Calculated properties

BaGeS3 (P21/c), temperature: 300 by Boltzmann equation in PET-MAD, on a structure that the potential relaxed and DFT didn't => orientationally averaged κ_ph at T = 300 K from the BTE with MLIP force constants 0.74 W m⁻¹ K⁻¹, lattice thermal conductivity (LTC) along the highest-LTC direction, MLFF-based BTE, 300 K 1.16 W m⁻¹ K⁻¹, smallest principal value of the MLIP-based BTE lattice thermal conductivity tensor at 300 K 0.49 W m⁻¹ K⁻¹, κ_L,max/κ_L,min at 300 K (MLIP, BTE) 2.37, isotropic average of κ_l at 300 K in the absence of isotopic disorder (MLFF-based Boltzmann transport calculation) 0.75 W m⁻¹ K⁻¹, average phonon linewidth-to-frequency ratio at 300 K from the Boltzmann transport equation with a machine-learned interatomic potential 4.6 %
K2Li3InO4 (P-1), temperature: 300 by Boltzmann equation in PET-MAD, on a structure that the potential relaxed and DFT didn't => orientationally averaged κ_ph at T = 300 K from the BTE with MLIP force constants 1.38 W m⁻¹ K⁻¹, lattice thermal conductivity (LTC) along the highest-LTC direction, MLFF-based BTE, 300 K 1.82 W m⁻¹ K⁻¹, smallest principal value of the MLIP-based BTE lattice thermal conductivity tensor at 300 K 1.01 W m⁻¹ K⁻¹, κ_L,max/κ_L,min at 300 K (MLIP, BTE) 1.80, isotropic average of κ_l at 300 K in the absence of isotopic disorder (MLFF-based Boltzmann transport calculation) 1.38 W m⁻¹ K⁻¹, average phonon linewidth-to-frequency ratio at 300 K from the Boltzmann transport equation with a machine-learned interatomic potential 6.4 %
trigonal La4GeSiI4 (No. 164), temperature: 300 by Boltzmann equation in PET-MAD, on a structure that the potential relaxed and DFT didn't => orientationally averaged κ_ph at T = 300 K from the BTE with MLIP force constants 2.56 W m⁻¹ K⁻¹, lattice thermal conductivity (LTC) along the highest-LTC direction, MLFF-based BTE, 300 K 3.76 W m⁻¹ K⁻¹, smallest principal value of the MLIP-based BTE lattice thermal conductivity tensor at 300 K 0.14 W m⁻¹ K⁻¹, κ_L,max/κ_L,min at 300 K (MLIP, BTE) 25.98, isotropic average of κ_l at 300 K in the absence of isotopic disorder (MLFF-based Boltzmann transport calculation) 2.56 W m⁻¹ K⁻¹, average phonon linewidth-to-frequency ratio at 300 K from the Boltzmann transport equation with a machine-learned interatomic potential 2.0 %
marcasite-type ruthenium diantimonide (No. 58), temperature: 300 by Boltzmann equation in PET-OMAD (on a structure that the potential relaxed and DFT didn't) => orientationally averaged κ_ph at T = 300 K from the BTE with MLIP force constants 20.40 W m⁻¹ K⁻¹, lattice thermal conductivity (LTC) along the highest-LTC direction, MLFF-based BTE, 300 K 21.00 W m⁻¹ K⁻¹, smallest principal value of the MLIP-based BTE lattice thermal conductivity tensor at 300 K 19.4 W m⁻¹ K⁻¹, κ_L,max/κ_L,min at 300 K (MLIP, BTE) 1.08, isotropic average of κ_l at 300 K in the absence of isotopic disorder (MLFF-based Boltzmann transport calculation) 21.10 W m⁻¹ K⁻¹, average phonon linewidth-to-frequency ratio at 300 K from the Boltzmann transport equation with a machine-learned interatomic potential 0.4 %
trigonal KBaAlF6 (No. 156), temperature: 300 by Boltzmann equation in PET-MAD, on a structure that the potential relaxed and DFT didn't => orientationally averaged κ_ph at T = 300 K from the BTE with MLIP force constants 2.32 W m⁻¹ K⁻¹, lattice thermal conductivity (LTC) along the highest-LTC direction, MLFF-based BTE, 300 K 2.37 W m⁻¹ K⁻¹, smallest principal value of the MLIP-based BTE lattice thermal conductivity tensor at 300 K 2.23 W m⁻¹ K⁻¹, κ_L,max/κ_L,min at 300 K (MLIP, BTE) 1.06, isotropic average of κ_l at 300 K in the absence of isotopic disorder (MLFF-based Boltzmann transport calculation) 2.33 W m⁻¹ K⁻¹, average phonon linewidth-to-frequency ratio at 300 K from the Boltzmann transport equation with a machine-learned interatomic potential 2.8 %
hexagonal SrAl2As2 (No. 194), temperature: 300, grain: 50 by Boltzmann equation in PET-MAD, on a structure that the potential relaxed and DFT didn't => orientationally averaged κ_ph at T = 300 K from the BTE with MLIP force constants 11.14 W m⁻¹ K⁻¹, lattice thermal conductivity (LTC) along the highest-LTC direction, MLFF-based BTE, 300 K 12.78 W m⁻¹ K⁻¹, smallest principal value of the MLIP-based BTE lattice thermal conductivity tensor at 300 K 7.87 W m⁻¹ K⁻¹, κ_L,max/κ_L,min at 300 K (MLIP, BTE) 1.63, isotropic average of κ_l at 300 K in the absence of isotopic disorder (MLFF-based Boltzmann transport calculation) 11.22 W m⁻¹ K⁻¹, average phonon linewidth-to-frequency ratio at 300 K from the Boltzmann transport equation with a machine-learned interatomic potential 0.7 %
orthorhombic scandium orthovanadate (ScVO4) (No. 63), temperature: 300 by Boltzmann equation in PET-OMat, on a structure that the potential relaxed and DFT didn't => orientationally averaged κ_ph at T = 300 K from the BTE with MLIP force constants 8.12 W m⁻¹ K⁻¹, lattice thermal conductivity (LTC) along the highest-LTC direction, MLFF-based BTE, 300 K 9.92 W m⁻¹ K⁻¹, smallest principal value of the MLIP-based BTE lattice thermal conductivity tensor at 300 K 6.66 W m⁻¹ K⁻¹, κ_L,max/κ_L,min at 300 K (MLIP, BTE) 1.49, isotropic average of κ_l at 300 K in the absence of isotopic disorder (MLFF-based Boltzmann transport calculation) 8.13 W m⁻¹ K⁻¹, average phonon linewidth-to-frequency ratio at 300 K from the Boltzmann transport equation with a machine-learned interatomic potential 1.8 %
hexagonal potassium lanthanum sulfide (KLaS2) (No. 194), temperature: 300 by Boltzmann equation in PET-MAD, on a structure that the potential relaxed and DFT didn't => orientationally averaged κ_ph at T = 300 K from the BTE with MLIP force constants 3.51 W m⁻¹ K⁻¹, lattice thermal conductivity (LTC) along the highest-LTC direction, MLFF-based BTE, 300 K 4.40 W m⁻¹ K⁻¹, smallest principal value of the MLIP-based BTE lattice thermal conductivity tensor at 300 K 1.71 W m⁻¹ K⁻¹, κ_L,max/κ_L,min at 300 K (MLIP, BTE) 2.57, isotropic average of κ_l at 300 K in the absence of isotopic disorder (MLFF-based Boltzmann transport calculation) 3.52 W m⁻¹ K⁻¹, average phonon linewidth-to-frequency ratio at 300 K from the Boltzmann transport equation with a machine-learned interatomic potential 2.1 %
rhombohedral Cu4TiTe3Se (No. 160), temperature: 300 by Boltzmann equation in PET-MAD, on a structure that the potential relaxed and DFT didn't => orientationally averaged κ_ph at T = 300 K from the BTE with MLIP force constants 4.16 W m⁻¹ K⁻¹, lattice thermal conductivity (LTC) along the highest-LTC direction, MLFF-based BTE, 300 K 4.18 W m⁻¹ K⁻¹, smallest principal value of the MLIP-based BTE lattice thermal conductivity tensor at 300 K 4.15 W m⁻¹ K⁻¹, κ_L,max/κ_L,min at 300 K (MLIP, BTE) 1.01, isotropic average of κ_l at 300 K in the absence of isotopic disorder (MLFF-based Boltzmann transport calculation) 4.19 W m⁻¹ K⁻¹, average phonon linewidth-to-frequency ratio at 300 K from the Boltzmann transport equation with a machine-learned interatomic potential 2.3 %
ZnTlSb (P21/c), temperature: 300 by Boltzmann equation in PET-MAD, on a structure that the potential relaxed and DFT didn't => orientationally averaged κ_ph at T = 300 K from the BTE with MLIP force constants 0.65 W m⁻¹ K⁻¹, lattice thermal conductivity (LTC) along the highest-LTC direction, MLFF-based BTE, 300 K 0.74 W m⁻¹ K⁻¹, smallest principal value of the MLIP-based BTE lattice thermal conductivity tensor at 300 K 0.60 W m⁻¹ K⁻¹, κ_L,max/κ_L,min at 300 K (MLIP, BTE) 1.24, isotropic average of κ_l at 300 K in the absence of isotopic disorder (MLFF-based Boltzmann transport calculation) 0.65 W m⁻¹ K⁻¹, average phonon linewidth-to-frequency ratio at 300 K from the Boltzmann transport equation with a machine-learned interatomic potential 6.9 %
monoclinic yttrium orthoborate (YBO3) (No. 15), temperature: 300, grain: 20 by Boltzmann equation in PET-MAD, on a structure that the potential relaxed and DFT didn't => orientationally averaged κ_ph at T = 300 K from the BTE with MLIP force constants 6.14 W m⁻¹ K⁻¹, lattice thermal conductivity (LTC) along the highest-LTC direction, MLFF-based BTE, 300 K 6.59 W m⁻¹ K⁻¹, smallest principal value of the MLIP-based BTE lattice thermal conductivity tensor at 300 K 5.77 W m⁻¹ K⁻¹, κ_L,max/κ_L,min at 300 K (MLIP, BTE) 1.14, isotropic average of κ_l at 300 K in the absence of isotopic disorder (MLFF-based Boltzmann transport calculation) 6.16 W m⁻¹ K⁻¹, average phonon linewidth-to-frequency ratio at 300 K from the Boltzmann transport equation with a machine-learned interatomic potential 1.7 %
trigonal Pt2ZrO6 (No. 162), temperature: 300, grain: 20 by Boltzmann equation in PET-MAD (on a structure that the potential relaxed and DFT didn't) => orientationally averaged κ_ph at T = 300 K from the BTE with MLIP force constants 24.10 W m⁻¹ K⁻¹, lattice thermal conductivity (LTC) along the highest-LTC direction, MLFF-based BTE, 300 K 27.60 W m⁻¹ K⁻¹, smallest principal value of the MLIP-based BTE lattice thermal conductivity tensor at 300 K 17.2 W m⁻¹ K⁻¹, κ_L,max/κ_L,min at 300 K (MLIP, BTE) 1.60, isotropic average of κ_l at 300 K in the absence of isotopic disorder (MLFF-based Boltzmann transport calculation) 24.50 W m⁻¹ K⁻¹, average phonon linewidth-to-frequency ratio at 300 K from the Boltzmann transport equation with a machine-learned interatomic potential 0.6 %
orthorhombic MgZnNBr (No. 63), temperature: 300 by Boltzmann equation in PET-MAD, on a structure that the potential relaxed and DFT didn't => orientationally averaged κ_ph at T = 300 K from the BTE with MLIP force constants 3.88 W m⁻¹ K⁻¹, lattice thermal conductivity (LTC) along the highest-LTC direction, MLFF-based BTE, 300 K 5.44 W m⁻¹ K⁻¹, smallest principal value of the MLIP-based BTE lattice thermal conductivity tensor at 300 K 1.65 W m⁻¹ K⁻¹, κ_L,max/κ_L,min at 300 K (MLIP, BTE) 3.29, isotropic average of κ_l at 300 K in the absence of isotopic disorder (MLFF-based Boltzmann transport calculation) 4.00 W m⁻¹ K⁻¹, average phonon linewidth-to-frequency ratio at 300 K from the Boltzmann transport equation with a machine-learned interatomic potential 3.2 %
AcCdPO (P4/nmm), temperature: 300 by Boltzmann equation in PET-OMat (on a structure that the potential relaxed and DFT didn't) => orientationally averaged κ_ph at T = 300 K from the BTE with MLIP force constants 5.10 W m⁻¹ K⁻¹, lattice thermal conductivity (LTC) along the highest-LTC direction, MLFF-based BTE, 300 K 6.80 W m⁻¹ K⁻¹, smallest principal value of the MLIP-based BTE lattice thermal conductivity tensor at 300 K 1.80 W m⁻¹ K⁻¹, κ_L,max/κ_L,min at 300 K (MLIP, BTE) 3.80, isotropic average of κ_l at 300 K in the absence of isotopic disorder (MLFF-based Boltzmann transport calculation) 5.20 W m⁻¹ K⁻¹, average phonon linewidth-to-frequency ratio at 300 K from the Boltzmann transport equation with a machine-learned interatomic potential 2.2 %
SD-Li2PO2N, temperature: 300 by Boltzmann equation in PET-MAD (on a structure that the potential relaxed and DFT didn't) => orientationally averaged κ_ph at T = 300 K from the BTE with MLIP force constants 19.30 W m⁻¹ K⁻¹, lattice thermal conductivity (LTC) along the highest-LTC direction, MLFF-based BTE, 300 K 25.10 W m⁻¹ K⁻¹, smallest principal value of the MLIP-based BTE lattice thermal conductivity tensor at 300 K 14.1 W m⁻¹ K⁻¹, κ_L,max/κ_L,min at 300 K (MLIP, BTE) 1.78, isotropic average of κ_l at 300 K in the absence of isotopic disorder (MLFF-based Boltzmann transport calculation) 19.50 W m⁻¹ K⁻¹, average phonon linewidth-to-frequency ratio at 300 K from the Boltzmann transport equation with a machine-learned interatomic potential 1.0 %
orthorhombic Rb2LiCl3 (No. 62), temperature: 300 by Boltzmann equation in PET-MAD, on a structure that the potential relaxed and DFT didn't => orientationally averaged κ_ph at T = 300 K from the BTE with MLIP force constants 0.68 W m⁻¹ K⁻¹, lattice thermal conductivity (LTC) along the highest-LTC direction, MLFF-based BTE, 300 K 0.85 W m⁻¹ K⁻¹, smallest principal value of the MLIP-based BTE lattice thermal conductivity tensor at 300 K 0.54 W m⁻¹ K⁻¹, κ_L,max/κ_L,min at 300 K (MLIP, BTE) 1.57, isotropic average of κ_l at 300 K in the absence of isotopic disorder (MLFF-based Boltzmann transport calculation) 0.69 W m⁻¹ K⁻¹, average phonon linewidth-to-frequency ratio at 300 K from the Boltzmann transport equation with a machine-learned interatomic potential 5.2 %
rhombohedral Ca4HgO5 (No. 166), temperature: 300 by Boltzmann equation in PET-MAD, on a structure that the potential relaxed and DFT didn't => orientationally averaged κ_ph at T = 300 K from the BTE with MLIP force constants 8.02 W m⁻¹ K⁻¹, lattice thermal conductivity (LTC) along the highest-LTC direction, MLFF-based BTE, 300 K 9.90 W m⁻¹ K⁻¹, smallest principal value of the MLIP-based BTE lattice thermal conductivity tensor at 300 K 4.27 W m⁻¹ K⁻¹, κ_L,max/κ_L,min at 300 K (MLIP, BTE) 2.32, isotropic average of κ_l at 300 K in the absence of isotopic disorder (MLFF-based Boltzmann transport calculation) 8.16 W m⁻¹ K⁻¹, average phonon linewidth-to-frequency ratio at 300 K from the Boltzmann transport equation with a machine-learned interatomic potential 2.0 %
tetragonal CdBeF4 (No. 88), temperature: 300 by Boltzmann equation in PET-MAD, on a structure that the potential relaxed and DFT didn't => orientationally averaged κ_ph at T = 300 K from the BTE with MLIP force constants 3.45 W m⁻¹ K⁻¹, lattice thermal conductivity (LTC) along the highest-LTC direction, MLFF-based BTE, 300 K 4.05 W m⁻¹ K⁻¹, smallest principal value of the MLIP-based BTE lattice thermal conductivity tensor at 300 K 2.23 W m⁻¹ K⁻¹, κ_L,max/κ_L,min at 300 K (MLIP, BTE) 1.82, isotropic average of κ_l at 300 K in the absence of isotopic disorder (MLFF-based Boltzmann transport calculation) 3.46 W m⁻¹ K⁻¹, average phonon linewidth-to-frequency ratio at 300 K from the Boltzmann transport equation with a machine-learned interatomic potential 2.9 %
hexagonal Li3WO3N (No. 186), temperature: 300 by Boltzmann equation in PET-MAD, on a structure that the potential relaxed and DFT didn't => orientationally averaged κ_ph at T = 300 K from the BTE with MLIP force constants 12.39 W m⁻¹ K⁻¹, lattice thermal conductivity (LTC) along the highest-LTC direction, MLFF-based BTE, 300 K 16.15 W m⁻¹ K⁻¹, smallest principal value of the MLIP-based BTE lattice thermal conductivity tensor at 300 K 10.52 W m⁻¹ K⁻¹, κ_L,max/κ_L,min at 300 K (MLIP, BTE) 1.54, isotropic average of κ_l at 300 K in the absence of isotopic disorder (MLFF-based Boltzmann transport calculation) 12.70 W m⁻¹ K⁻¹, average phonon linewidth-to-frequency ratio at 300 K from the Boltzmann transport equation with a machine-learned interatomic potential 1.5 %
CeThPt2Sn2 (P-4m2), temperature: 300 by Boltzmann equation in PET-OMat, on a structure that the potential relaxed and DFT didn't => orientationally averaged κ_ph at T = 300 K from the BTE with MLIP force constants 2.36 W m⁻¹ K⁻¹, lattice thermal conductivity (LTC) along the highest-LTC direction, MLFF-based BTE, 300 K 2.36 W m⁻¹ K⁻¹, smallest principal value of the MLIP-based BTE lattice thermal conductivity tensor at 300 K 2.36 W m⁻¹ K⁻¹, κ_L,max/κ_L,min at 300 K (MLIP, BTE) 1.00, isotropic average of κ_l at 300 K in the absence of isotopic disorder (MLFF-based Boltzmann transport calculation) 2.38 W m⁻¹ K⁻¹, average phonon linewidth-to-frequency ratio at 300 K from the Boltzmann transport equation with a machine-learned interatomic potential 2.1 %
tetragonal Ga2SiAs2 (No. 82), temperature: 300, grain: 50 by Boltzmann equation in PET-MAD, on a structure that the potential relaxed and DFT didn't => orientationally averaged κ_ph at T = 300 K from the BTE with MLIP force constants 25.88 W m⁻¹ K⁻¹, lattice thermal conductivity (LTC) along the highest-LTC direction, MLFF-based BTE, 300 K 26.06 W m⁻¹ K⁻¹, smallest principal value of the MLIP-based BTE lattice thermal conductivity tensor at 300 K 25.78 W m⁻¹ K⁻¹, κ_L,max/κ_L,min at 300 K (MLIP, BTE) 1.01, isotropic average of κ_l at 300 K in the absence of isotopic disorder (MLFF-based Boltzmann transport calculation) 26.44 W m⁻¹ K⁻¹, average phonon linewidth-to-frequency ratio at 300 K from the Boltzmann transport equation with a machine-learned interatomic potential 0.4 %
monoclinic PdSnF8 (No. 5), temperature: 300 by Boltzmann equation in PET-MAD, on a structure that the potential relaxed and DFT didn't => orientationally averaged κ_ph at T = 300 K from the BTE with MLIP force constants 2.46 W m⁻¹ K⁻¹, lattice thermal conductivity (LTC) along the highest-LTC direction, MLFF-based BTE, 300 K 3.14 W m⁻¹ K⁻¹, smallest principal value of the MLIP-based BTE lattice thermal conductivity tensor at 300 K 1.54 W m⁻¹ K⁻¹, κ_L,max/κ_L,min at 300 K (MLIP, BTE) 2.04, isotropic average of κ_l at 300 K in the absence of isotopic disorder (MLFF-based Boltzmann transport calculation) 2.46 W m⁻¹ K⁻¹, average phonon linewidth-to-frequency ratio at 300 K from the Boltzmann transport equation with a machine-learned interatomic potential 3.3 %
trigonal CuZn3RhO5 (No. 156), temperature: 300 by Boltzmann equation in PET-MAD, on a structure that the potential relaxed and DFT didn't => orientationally averaged κ_ph at T = 300 K from the BTE with MLIP force constants 21.92 W m⁻¹ K⁻¹, lattice thermal conductivity (LTC) along the highest-LTC direction, MLFF-based BTE, 300 K 27.82 W m⁻¹ K⁻¹, smallest principal value of the MLIP-based BTE lattice thermal conductivity tensor at 300 K 10.14 W m⁻¹ K⁻¹, κ_L,max/κ_L,min at 300 K (MLIP, BTE) 2.74, isotropic average of κ_l at 300 K in the absence of isotopic disorder (MLFF-based Boltzmann transport calculation) 23.23 W m⁻¹ K⁻¹, average phonon linewidth-to-frequency ratio at 300 K from the Boltzmann transport equation with a machine-learned interatomic potential 0.7 %
orthorhombic LiSr2CuN2 (No. 47), temperature: 300 by Boltzmann equation in PET-MAD, on a structure that the potential relaxed and DFT didn't => orientationally averaged κ_ph at T = 300 K from the BTE with MLIP force constants 12.88 W m⁻¹ K⁻¹, lattice thermal conductivity (LTC) along the highest-LTC direction, MLFF-based BTE, 300 K 23.22 W m⁻¹ K⁻¹, smallest principal value of the MLIP-based BTE lattice thermal conductivity tensor at 300 K 5.74 W m⁻¹ K⁻¹, κ_L,max/κ_L,min at 300 K (MLIP, BTE) 4.04, isotropic average of κ_l at 300 K in the absence of isotopic disorder (MLFF-based Boltzmann transport calculation) 13.13 W m⁻¹ K⁻¹, average phonon linewidth-to-frequency ratio at 300 K from the Boltzmann transport equation with a machine-learned interatomic potential 1.7 %
Na2ZnNi2O6 (C2/m), temperature: 300 by Boltzmann equation in PET-MAD, on a structure that the potential relaxed and DFT didn't => orientationally averaged κ_ph at T = 300 K from the BTE with MLIP force constants 8.23 W m⁻¹ K⁻¹, lattice thermal conductivity (LTC) along the highest-LTC direction, MLFF-based BTE, 300 K 10.75 W m⁻¹ K⁻¹, smallest principal value of the MLIP-based BTE lattice thermal conductivity tensor at 300 K 3.76 W m⁻¹ K⁻¹, κ_L,max/κ_L,min at 300 K (MLIP, BTE) 2.86, isotropic average of κ_l at 300 K in the absence of isotopic disorder (MLFF-based Boltzmann transport calculation) 8.36 W m⁻¹ K⁻¹, average phonon linewidth-to-frequency ratio at 300 K from the Boltzmann transport equation with a machine-learned interatomic potential 1.5 %
monoclinic MgSnP2O8 (No. 12), temperature: 300 by Boltzmann equation in PET-MAD (on a structure that the potential relaxed and DFT didn't) => orientationally averaged κ_ph at T = 300 K from the BTE with MLIP force constants 7.20 W m⁻¹ K⁻¹, lattice thermal conductivity (LTC) along the highest-LTC direction, MLFF-based BTE, 300 K 9.60 W m⁻¹ K⁻¹, smallest principal value of the MLIP-based BTE lattice thermal conductivity tensor at 300 K 4.00 W m⁻¹ K⁻¹, κ_L,max/κ_L,min at 300 K (MLIP, BTE) 2.39, isotropic average of κ_l at 300 K in the absence of isotopic disorder (MLFF-based Boltzmann transport calculation) 7.30 W m⁻¹ K⁻¹, average phonon linewidth-to-frequency ratio at 300 K from the Boltzmann transport equation with a machine-learned interatomic potential 1.8 %
trigonal CaZr2I4Cl2 (No. 164), temperature: 300 by Boltzmann equation in PET-MAD, on a structure that the potential relaxed and DFT didn't => orientationally averaged κ_ph at T = 300 K from the BTE with MLIP force constants 6.04 W m⁻¹ K⁻¹, lattice thermal conductivity (LTC) along the highest-LTC direction, MLFF-based BTE, 300 K 8.95 W m⁻¹ K⁻¹, smallest principal value of the MLIP-based BTE lattice thermal conductivity tensor at 300 K 0.22 W m⁻¹ K⁻¹, κ_L,max/κ_L,min at 300 K (MLIP, BTE) 39.98, isotropic average of κ_l at 300 K in the absence of isotopic disorder (MLFF-based Boltzmann transport calculation) 6.10 W m⁻¹ K⁻¹, average phonon linewidth-to-frequency ratio at 300 K from the Boltzmann transport equation with a machine-learned interatomic potential 1.4 %
orthorhombic Cs4AgGaTe4 (No. 23), temperature: 300 by Boltzmann equation in PET-MAD, on a structure that the potential relaxed and DFT didn't => orientationally averaged κ_ph at T = 300 K from the BTE with MLIP force constants 0.42 W m⁻¹ K⁻¹, lattice thermal conductivity (LTC) along the highest-LTC direction, MLFF-based BTE, 300 K 0.60 W m⁻¹ K⁻¹, smallest principal value of the MLIP-based BTE lattice thermal conductivity tensor at 300 K 0.27 W m⁻¹ K⁻¹, κ_L,max/κ_L,min at 300 K (MLIP, BTE) 2.25, isotropic average of κ_l at 300 K in the absence of isotopic disorder (MLFF-based Boltzmann transport calculation) 0.42 W m⁻¹ K⁻¹, average phonon linewidth-to-frequency ratio at 300 K from the Boltzmann transport equation with a machine-learned interatomic potential 5.9 %
orthorhombic CsLiZnO2 (No. 66), temperature: 300 by Boltzmann equation in PET-MAD, on a structure that the potential relaxed and DFT didn't => orientationally averaged κ_ph at T = 300 K from the BTE with MLIP force constants 4.04 W m⁻¹ K⁻¹, lattice thermal conductivity (LTC) along the highest-LTC direction, MLFF-based BTE, 300 K 6.30 W m⁻¹ K⁻¹, smallest principal value of the MLIP-based BTE lattice thermal conductivity tensor at 300 K 0.89 W m⁻¹ K⁻¹, κ_L,max/κ_L,min at 300 K (MLIP, BTE) 7.07, isotropic average of κ_l at 300 K in the absence of isotopic disorder (MLFF-based Boltzmann transport calculation) 4.08 W m⁻¹ K⁻¹, average phonon linewidth-to-frequency ratio at 300 K from the Boltzmann transport equation with a machine-learned interatomic potential 4.6 %
orthorhombic CsRbSe (No. 62), temperature: 300 by Boltzmann equation in PET-MAD, on a structure that the potential relaxed and DFT didn't => orientationally averaged κ_ph at T = 300 K from the BTE with MLIP force constants 0.64 W m⁻¹ K⁻¹, lattice thermal conductivity (LTC) along the highest-LTC direction, MLFF-based BTE, 300 K 0.72 W m⁻¹ K⁻¹, smallest principal value of the MLIP-based BTE lattice thermal conductivity tensor at 300 K 0.55 W m⁻¹ K⁻¹, κ_L,max/κ_L,min at 300 K (MLIP, BTE) 1.31, isotropic average of κ_l at 300 K in the absence of isotopic disorder (MLFF-based Boltzmann transport calculation) 0.64 W m⁻¹ K⁻¹, average phonon linewidth-to-frequency ratio at 300 K from the Boltzmann transport equation with a machine-learned interatomic potential 4.8 %
tetragonal NaAgF4 (No. 140), temperature: 300 by Boltzmann equation in PET-MAD, on a structure that the potential relaxed and DFT didn't => orientationally averaged κ_ph at T = 300 K from the BTE with MLIP force constants 1.81 W m⁻¹ K⁻¹, lattice thermal conductivity (LTC) along the highest-LTC direction, MLFF-based BTE, 300 K 1.84 W m⁻¹ K⁻¹, smallest principal value of the MLIP-based BTE lattice thermal conductivity tensor at 300 K 1.75 W m⁻¹ K⁻¹, κ_L,max/κ_L,min at 300 K (MLIP, BTE) 1.05, isotropic average of κ_l at 300 K in the absence of isotopic disorder (MLFF-based Boltzmann transport calculation) 1.81 W m⁻¹ K⁻¹, average phonon linewidth-to-frequency ratio at 300 K from the Boltzmann transport equation with a machine-learned interatomic potential 4.6 %
SrHgSn2O6 (Pmc21), temperature: 300 by Boltzmann equation in PET-MAD, on a structure that the potential relaxed and DFT didn't => orientationally averaged κ_ph at T = 300 K from the BTE with MLIP force constants 2.41 W m⁻¹ K⁻¹, lattice thermal conductivity (LTC) along the highest-LTC direction, MLFF-based BTE, 300 K 2.56 W m⁻¹ K⁻¹, smallest principal value of the MLIP-based BTE lattice thermal conductivity tensor at 300 K 2.23 W m⁻¹ K⁻¹, κ_L,max/κ_L,min at 300 K (MLIP, BTE) 1.15, isotropic average of κ_l at 300 K in the absence of isotopic disorder (MLFF-based Boltzmann transport calculation) 2.42 W m⁻¹ K⁻¹, average phonon linewidth-to-frequency ratio at 300 K from the Boltzmann transport equation with a machine-learned interatomic potential 3.3 %